| Formula | Symmetry | Theory | Result |
|---|---|---|---|
| sodium indate (NaInO2) | R-3m | r²SCAN | in-plane (ab) hole effective mass 2.1 m_e; effective hole mass along the crystallographic c axis 13 m_e |
| Cs3Ce2US6 | C2/m | r2SCAN+rVV10 | density of states effective mass for electrons 0.76 m_e; electron effective density of states (Nc) at 300 K 1.7e+19 cm⁻³; splitting between the lowest CB and the next like-spin CB 0.30 eV; exchange splitting between the conduction band minima of the two spin channels 0.20 eV; m_h* 47 m_e; hole DOS mass m_dh 16 m_e |